Calculated properties

Task: estimate the r²SCAN+rVV10 result for I at the S position in 1T-hafnium disulfide.
Answer: Bader charge of the I atom in charge state +1 -0.49 e